Calculated properties

- Mo2C in Pbcn, dissolved Y, rich limits set by the pure elements or spontaneous vacancies, ignoring other compounds: optB86b-vdW on r²SCAN geometries (remark: the same calculation in r2SCAN missed its lab check) equilibrium activation energy Q for diffusion via Mo vacancies in the Mo-rich limit, measured from its lowest-energy site 5.14 eV, activation energy for Mo-vacancy-mediated diffusion at equilibrium under C-rich conditions, referenced to the most stable site 4.86 eV